Calculated properties

compound	space group	functional	result
orthorhombic Rh₆CoMo₅	Immm	r2SCAN with spin–orbit coupling	orbital moment μ_L of Co for b-axis magnetisation 0.086 μB
orthorhombic InCoTi	Cmcm	r2SCAN with spin–orbit coupling	Co orbital moment for magnetization along the a axis 0.033 μB
monoclinic PtMnCa₂O₆	C2/m	r2SCAN with spin–orbit coupling	local orbital moment on Mn with [−0.18 1 0.67] as the spin quantisation axis 0.014 μB; local orbital moment on Mn with [0.15 1 −0.91] as the spin quantisation axis 0.014 μB
monoclinic CoHfSc	C2/m	r2SCAN with spin–orbit coupling	local orbital moment on Sc with [0.14 0 1] as the spin quantisation axis 0.008 μB; local orbital moment on Hf with [0.14 0 1] as the spin quantisation axis -0.018 μB; local orbital moment on Co with [0.14 0 1] as the spin quantisation axis 0.044 μB; orbital moment μ_L of Co for b-axis magnetisation 0.040 μB
tetragonal ZnPt₆Co	P4/mmm	r2SCAN with spin–orbit coupling	orbital moment μ_L of Co for spins parallel to the c axis 0.033 μB; Co orbital moment for magnetization along the a axis 0.047 μB
tetragonal GaAuAgMn	P4̄m2	r2SCAN with spin–orbit coupling	orbital moment μ_L of Mn for spins parallel to the c axis 0.006 μB; Mn orbital moment for magnetization along the a axis 0.005 μB
Sc3MnC4	Immm	r2SCAN with spin–orbit coupling	Mn orbital moment for magnetization along the a axis 0.000 μB; local orbital moment on Mn with [0 0.04 1] as the spin quantisation axis 0.011 μB
orthorhombic Pt₆NiFe₂	Fmmm	r2SCAN with spin–orbit coupling	orbital moment μ_L of Fe for spins parallel to the c axis 0.062 μB; orbital moment μ_L of Ni for spins parallel to the c axis -0.001 μB; Fe orbital moment for magnetization along the a axis 0.062 μB; Ni orbital moment for magnetization along the a axis 0.003 μB
tetragonal Ir₃CoCr₄	I4/mmm	r2SCAN with spin–orbit coupling	Cr orbital moment for magnetization along the a axis 0.035 μB; orbital moment μ_L of Co for b-axis magnetisation 0.057 μB
rhombohedral Al₂Au₄AgMn	R3̄m	r2SCAN with spin–orbit coupling	orbital moment μ_L of Mn for spins parallel to the c axis -0.013 μB; orbital moment μ_L of Al for spins parallel to the c axis 0.000 μB; Mn orbital moment for magnetization along the a axis -0.011 μB; Al orbital moment for magnetization along the a axis -0.004 μB
tetragonal Ti₄MnN₅	I4/mmm	r2SCAN with spin–orbit coupling	orbital moment μ_L of Mn for spins parallel to the c axis -0.007 μB; m_orb(Mn) for M ∥ [1 1̄ 0] 0.000 μB
Cr3Ga	Pm-3n	r2SCAN with spin–orbit coupling	m_orb(Cr) for M ∥ [1 1̄ 1̄] -0.012 μB; m_orb(Cr) for M ∥ [110] -0.012 μB